First-principles data

cyclo[C(CCH2)CHCHCHCH] on Ru/Si-terminated CsCl-type RuSi(110) / RPBE//rev-vdW-DF2 (remark: the same calculation in rev-vdW-DF2 missed its lab check) / binding energy to the surface (negative if bound): -0.62 eV / formation energy w.r.t. CH4(g) + H2(g): 10.22 eV
amorphous Ta2O5 with 4.7 OH/nm², reaction [C2H5O]* + MoCl5 → Cl* + [C2H5O]MoCl4 at a full inhibitor layer of ethanol (bound by EtOH + OH* → C2H5O* + H2O; 4.7 per nm²), 1.27 nm² supercell, gas pressure 10 Pa / transition-state theory on HSE06-D3(BJ)//r2SCAN+rVV10 (remark: not checked against measurements; a higher saddle may lie on the way; from a constrained structure, not a true saddle; one patch of a glass that a learned potential made; the products lie above the transition state; the slab has a lower form; the top may be a constrained point on the way into the layer; with estimated vibrations) / Arrhenius activation energy at 400 °C, relative to the adsorbed state: 0.14 eV / log k (base 10, k in s⁻¹) for the surface reaction from the adsorbed state at 400 °C: 11.1 / log10 of the reactive sticking coefficient at 400 °C: -1.6